{"formula": "magnesium oxide", "xc": "r2SCAN+U+rVV10", "lattice thermal conductivity along the most conductive direction at 300 K (BTE, r2SCAN+U) [W/(m K)]": 62.62, "relative increase in lattice thermal conductivity κ_lat without isotope scattering at 300 K, from r2SCAN+U with van der Waals corrections [%]": 15.4}
{"formula": "orthorhombic LiMnVO4", "sg": "Cmcm", "case": "temperature: 300", "xc": "r2SCAN+U", "remark": "without scattering by spins", "lattice thermal conductivity along the most conductive direction at 300 K (BTE, r2SCAN+U) [W/(m K)]": 6.95, "directionally averaged isotopically pure lattice thermal conductivity κ_lat at 300 K from the Boltzmann transport equation with r²SCAN+U [W/(m K)]": 6.21, "lattice thermal conductivity along the a axis at 300 K from the Boltzmann transport equation with r2SCAN+U [W/(m K)]": 6.08, "lattice thermal conductivity along the b axis at 300 K (BTE, r2SCAN+U) [W/(m K)]": 5.55, "lattice thermal conductivity along the c axis at 300 K (BTE, r2SCAN+U) [W/(m K)]": 6.95}